[TPSS] RuAl2 in I4/mmm, No. 139, substitutional Fe impurity at the Ru site (Fe_Ru), -0.5% (001) epitaxial strain, dopant fraction 1/9 (remark: doubtful): M_tot per cell = 0.296 μB, max. atomic spin moment ms = 0.405 μB
[r2SCAN meta-GGA] BiSb3Te6, substitutional Cl impurity at the Te site (Cl_Te) (site 2 of 6) in a sheet, sublattice concentration 1/12 (remark: doubtful): M_tot per cell = 0.179 μB, max. atomic spin moment ms = 0.015 μB
[PBEsol+U] RuGeS in Pmn21, No. 31, substitutional Mn impurity at the Ru site (Mn_Ru), x_Mn = 12.5%: M_tot per cell = 3 μB, max. atomic spin moment ms = 3.575 μB
[DFT (PBEsol)] cubic SrTiO3 in Pm-3m, neutral Sr-on-Ti antisite, 40-atom cell (remark: doubtful): M_tot per cell = 0.132 μB, max. atomic spin moment ms = 0.017 μB
[PBE+D3(BJ)] WMoSe4 in P-3m1, As substituting for Se (site 1 of 4), 1 in 24 (remark: doubtful): M_tot per cell = 0.171 μB, max. atomic spin moment ms = 0.021 μB
[DFT (PBE)] ordered W0.5Mo0.5S2, substitutional Ga impurity at the W site (Ga_W) in a sheet, x_Ga = 25% (remark: doubtful: the moment doesn't fit the electron count, so bands are partly filled on this k-mesh): M_tot per cell = 0.581 μB, max. atomic spin moment ms = 0.089 μB
[DFT (PBEsol)] monoclinic ZrO2 in P21/c, No. 14, substitutional Nb impurity at the Zr site (Nb_Zr), sublattice concentration 1/8: M_tot per cell = 0.999 μB, max. atomic spin moment ms = 0.589 μB
[DFT (PBE)] Si2N2O in Cmc21, No. 36, substitutional Ga impurity at the Si site (Ga_Si), sublattice concentration 1/12 (remark: doubtful: the moment doesn't fit the electron count, so bands are partly filled on this k-mesh): M_tot per cell = 0.851 μB, max. atomic spin moment ms = 0.110 μB
[DFT-LDA] zinc blende AlP in F-43m, No. 216, neutral Al on the P site (Al_P), cell size N_atoms = 54: M_tot per cell = 2 μB, max. atomic spin moment ms = 0.570 μB
[DFT (PBEsol)] CdF2 in I4/mmm, No. 139, substitutional O impurity at the F site (O_F), doped with 6.25% oxygen and biaxially strained by -1.2% in the (001) plane: M_tot per cell = 1 μB
[DFT (PBEsol)] FeAsCl in Pmn21, No. 31, neutral vacancy on the As sublattice (V_As), cell size N_atoms = 24: M_tot per cell = 5 μB, max. atomic spin moment ms = 1.869 μB
[TPSS] GeSiO4 in Cmmm, Ta substituting for Ge, 1 in 4: M_tot per cell = 1 μB, max. atomic spin moment ms = 0.697 μB
[DFT-LDA] TiSiO4 in I-4, No. 82, neutral Li interstitial (Li_i), cell size N_atoms = 24: M_tot per cell = 0.999 μB, max. atomic spin moment ms = 0.592 μB
[rVV10] ordered KTa0.5Nb0.5O3 in Amm2, No. 38, neutral vacancy on the O sublattice (V_O) (site 3 of 5), cell size N_atoms = 30 (remark: doubtful): M_tot per cell = 0.210 μB, max. atomic spin moment ms = 0.029 μB
[DFT (PBE)] HfSn2GeO8 in Cmm2, No. 35, substitutional Bi impurity at the Sn site (Bi_Sn) (site 1 of 2), sublattice concentration 1/4 (remark: doubtful): M_tot per cell = 0.347 μB, max. atomic spin moment ms = 0.068 μB
[DFT (PBE)] LaCrO3 in R-3c, neutral Cr vacancy, 30-atom cell (remark: doubtful: the moment doesn't fit the electron count, so bands are partly filled on this k-mesh): M_tot per cell = 0.933 μB, max. atomic spin moment ms = 2.413 μB